Calculated properties

1. CsGdHgSe3 in Cmcm, no. 63: RPBE (remark: in its own antiferromagnetic order) magnetic moment 0.0 μB per atom